{"formula": "rhombohedral CaC6 (calcium carbide)", "sg": "R-3m", "case": "(10-10) surface, slab thickness = 5.0 Å", "xc": "r²SCAN+D3(BJ)", "remark": "doubtful", "density of states N(E) averaged over approximately E_F ± 0.2 eV [states/eV per atom]": 0.257}
{"formula": "trigonal Mg2NiO3 (magnesium nickel oxide)", "sg": "P-3m1", "case": "(11-20) surface, slab thickness = 8.9 Å", "xc": "HSE06", "highest spin moment of any atom [Bohr magnetons]": 1.729}
{"formula": "triclinic Ba1 Mn1 O7 P2", "sg": "P-1", "xc": "r2SCAN", "mean atomic volume [A^3/atom]": 13}
{"formula": "(11-20)-oriented trigonal Al2 B1 Ga1 P4 surface", "sg": "P3m1", "case": "slab thickness = 5.5 Å", "xc": "SevenNet-l3i5 (machine-learned potential)", "surface energy γ [J m-2]": 0.5}
{"formula": "tetragonal MnBi2S4 (manganese bismuth sulfide)", "sg": "I4_1/amd", "case": "Cd incorporated on the Bi sublattice, substitution level 1/8", "xc": "DD-r²SCANH", "remark": "doubtful", "total magnetic moment per cell [Bohr magnetons]": 0.500, "highest spin moment of any atom [Bohr magnetons]": 4.305}
{"formula": "Ba3OsRu2Rh3P6", "sg": "F222", "xc": "BEEF-vdW", "remark": "doubtful: it includes the strain energy of another functional's geometry", "alloy formation enthalpy from the I-4m2 parent compounds BaRuRhP2 and BaOsRhP2 [meV/atom]": -1.715}
{"formula": "ZrTiNbN3", "sg": "C2/c", "case": "(010) surface, 9.3 Å film", "xc": "r2SCAN", "density of states N(E) averaged over approximately E_F ± 0.2 eV [states/eV per atom]": 0.444}
{"formula": "orthorhombic Ca2MgO3 (calcium magnesium oxide)", "sg": "Immm", "case": "(001) surface, slab thickness = 4.9 Å", "xc": "LDA", "remark": "doubtful: it includes the strain energy of another functional's geometry", "surface energy γ [J m-2]": 1.8}
{"formula": "GeS2", "sg": "P42/nmc", "case": "Ta substituting for Ge, 1 in 8", "xc": "HSE06+D3(BJ)", "theoretical E_LUMO − E_HOMO [eV]": 0.000}
{"formula": "monoclinic CoTe2 (cobalt telluride)", "sg": "C2/m", "case": "(110) surface, slab thickness = 10.0 Å", "xc": "LDA", "surface energy γ [J m-2]": 1.0}
{"formula": "(100)-oriented monoclinic Ge1 O8 Sn2 Zn2 surface", "sg": "C2/m", "case": "slab thickness = 15.6 Å", "xc": "r2SCAN", "conduction band minimum below the vacuum level [eV]": 5.3}
{"formula": "tetragonal CaMg4Ge3 (calcium magnesium germanide)", "sg": "P4/mmm", "xc": "WC", "mean atomic volume [A^3/atom]": 22}
{"formula": "Ba2MgB2S6", "sg": "C2/m", "xc": "HSE06", "mean atomic volume [A^3/atom]": 23}
{"formula": "monoclinic ZrSnPtSe6 (zirconium tin platinum selenide)", "sg": "Cm", "xc": "rev-vdW-DF2", "mean atomic volume [A^3/atom]": 24}
{"formula": "cubic intermetallic HfTiZn2", "sg": "Fm-3m", "case": "neutral Hf monovacancy, 32-site supercell, all Δμ = 0 relative to the elemental phases", "xc": "HSE06", "remark": "doubtful: it includes the strain energy of another functional's geometry", "ΔE_f [eV]": 1.7}
{"formula": "orthorhombic HfTiTe4 (hafnium titanium telluride)", "sg": "Imma", "case": "Nb incorporated on the Hf sublattice, substitution level 1/4", "xc": "PET-OMat-S (machine-learned potential)", "substitutional energy [eV]": 1.4}